Calculated properties

PET-OMAD-S (machine-learned potential) predicts that CaAg (space group Cmcm) has a lowest ω_opt(Γ) (< 0 if imaginary) of 83.42 cm^-1.